Computed values

DFT-r2SCAN gives LaZr9O20 in P1 a nearest neighbours (Zr–O) of 2.03 Å and a nearest neighbours (La–O) of 2.33 Å.